First-principles data

## ordered Ta0.5Nb0.5W3 (space group P4/mmm)
r2SCAN-L results
remark: doubtful: it includes the strain energy of another functional's geometry
energy of formation: -0.07 eV/atom

## monogermane (space group I-43m)
r2SCAN+D3(BJ) results
energy of formation: 0.11 eV/atom

## Y-Co-Sn compound Y4Co2Sn5 (space group C2/m)
MACE-MPA-0 (machine-learned potential) results
energy of formation: -0.61 eV/atom

## ReNCl (space group P4/nmm)
r²SCAN results
remark: doubtful
energy of formation: 0.20 eV/atom

## tantalum tin selenide (TaSn2Se6) (space group C2/m)
r2SCAN+D3(BJ) results
energy of formation: -0.56 eV/atom

## Hf-In compound Hf5In (space group Cmmm)
vdW-DF-C09 results
remark: doubtful: it includes the strain energy of another functional's geometry
energy of formation: -0.09 eV/atom

## barium tantalum niobium oxide (Ba2TaNbO7) (space group Amm2)
r²SCAN results
energy of formation: -3.28 eV/atom

## zirconium vanadium nitride (Zr3VN) (space group C2/m)
vdW-DF2 results
remark: doubtful: it includes the strain energy of another functional's geometry
energy of formation: -0.60 eV/atom

## BaBi2Ta2O9 (space group I4/mmm)
SevenNet-l3i5 (machine-learned potential) results
energy of formation: -2.34 eV/atom

## AlZnCo2Ir2Ti2 (space group P-4m2)
r²SCAN results
energy of formation: -0.73 eV/atom

## Ni-Ag compound Ni7Ag2 (space group P-62m)
HSE06 results
remark: doubtful: the cell isn't fully relaxed
energy of formation: 0.12 eV/atom

## Ta-Nb compound Ta4Nb5 (space group I4/mmm)
PBEsol results
energy of formation: 0.00 eV/atom

## ordered W0.25Mo0.75Se0.75Te1.25 (space group P3m1)
r2SCAN+rVV10 results
remark: doubtful: it includes the strain energy of another functional's geometry
energy of formation: -0.38 eV/atom

## platinum tin molybdenum sulfide (PtSnMoS6) (space group P3m1)
SCAN results
remark: doubtful: it includes the strain energy of another functional's geometry
energy of formation: -0.49 eV/atom

## Mg-Ru-Ir-Sn compound MgRuIrSn (space group F-43m)
rSCAN results
energy of formation: -0.36 eV/atom

## Cs2RbHg12As9 (space group Cmmm)
r²SCAN results
remark: doubtful: it includes the strain energy of another functional's geometry
energy of formation: -0.01 eV/atom

## francium zinc phosphide (Fr4ZnP2) (space group R-3m)
PBEsol results
energy of formation: -0.31 eV/atom

## Cr-Ir compound Cr7Ir (space group P4/mmm)
PBEsol results
remark: doubtful
energy of formation: 0.03 eV/atom

## C6H9BrN2Se2 (space group C2/c)
MACE-MPA-0+D3(BJ) (machine-learned potential) results
energy of formation: -0.09 eV/atom

## KNaPH (space group P3m1)
LDA results
remark: doubtful: it includes the strain energy of another functional's geometry
energy of formation: -0.37 eV/atom

## calcium hafnium sulfide (Ca3Hf2S7) (space group I4/mmm)
BLYP results
remark: doubtful: it includes the strain energy of another functional's geometry
energy of formation: -1.77 eV/atom

## Ga2AsPO6 (space group R3m)
HSE06 results
energy of formation: -1.64 eV/atom

## vanadium molybdenum tantalum selenide (VMo2TaSe8) (space group P3m1)
HSE06 results
remark: doubtful: it includes the strain energy of another functional's geometry
energy of formation: -0.82 eV/atom

## yttrium monobismuthide (space group Pm-3m)
RPA@r2SCAN results
energy of formation: -0.73 eV/atom
experiment: YBi (NaCl type, Fm-3m): formation enthalpy -44 kcal/mol